Computed values

tetragonal Pb7BiAl16Te32 [No. 97] by HSEsol (remark: the magnetic order is undecided) -> total magnetic moment per atom 0.0 μB per atom
AgHg2GaS4 [I-42m] by HSE06 -> total magnetic moment per atom 0.0 μB per atom
Hf$_{15}$VO$_{32}$ [Im-3m] by r²SCAN (remark: the magnetic order is undecided) -> total magnetic moment per atom 0.0 μB per atom
In$_7$GaAs$_8$ [P-4m2] by HSE06+D3 -> total magnetic moment per atom 0.0 μB per atom
Sc3RuSi3 [Pnma] by r²SCAN -> total magnetic moment per atom 0.0 μB per atom
Ca$_3$InP$_3$ [Pnma] by r²SCAN -> total magnetic moment per atom 0.0 μB per atom
CsMgScTe$_3$ [Cmcm] by r²SCAN+rVV10 -> total magnetic moment per atom 0.0 μB per atom
2H-LaBr2 [P63/mmc] by r²SCAN+rVV10 (remark: the magnetic order is undecided) -> total magnetic moment per atom 0.0 μB per atom
HfTiIr [Imma] by r²SCAN -> total magnetic moment per atom 0.0 μB per atom
OsGa$_3$ [P4$_2$/mnm] by r²SCAN+rVV10 -> total magnetic moment per atom 0.0 μB per atom
PtGa$_{24}$B$_7$N$_{32}$ [P1] by r²SCAN (remark: the magnetic order is undecided) -> total magnetic moment per atom 0.0 μB per atom
Pt$_2$Au$_{13}$ [P-1] by r²SCAN -> total magnetic moment per atom 0.0 μB per atom
Ti$_4$MoIr$_3$ [I4/mmm] by r²SCAN -> total magnetic moment per atom 0.0 μB per atom
KMnF$_4$ [P2$_1$/c] by r²SCAN (remark: the magnetic order is undecided) -> total magnetic moment per atom 0.7 μB per atom
PdBe$_{16}$Sn$_8$Ge$_7$As$_{32}$ [P2] by r²SCAN -> total magnetic moment per atom 0.0 μB per atom
CuGa$_3$As$_2$Te$_2$ [P-4m2] by r²SCANh -> total magnetic moment per atom 0.0 μB per atom
LiCuAl$_2$Te$_4$ [I-4] by optB86b-vdW -> total magnetic moment per atom 0.0 μB per atom
CsBiMgSe$_3$ [P2$_1$/m] by r²SCAN+rVV10 -> total magnetic moment per atom 0.0 μB per atom
Ac$_2$InTe [Fm-3m] by r²SCAN -> total magnetic moment per atom 0.0 μB per atom
La4Rh3Si [Pmm2] by r²SCAN -> total magnetic moment per atom 0.0 μB per atom
FeVSbO$_6$ [P4$_2$nm] by r²SCAN+U (remark: the magnetic order is undecided) -> total magnetic moment per atom 0.0 μB per atom
Ta4ReAs4 [I4/m] by r²SCAN -> total magnetic moment per atom 0.0 μB per atom
L11 PdPt [R-3m] by r²SCAN (remark: the magnetic order is undecided) -> total magnetic moment per atom 0.2 μB per atom
Na$_2$S$_2$O$_7$ [P-1] by r²SCAN -> total magnetic moment per atom 0.0 μB per atom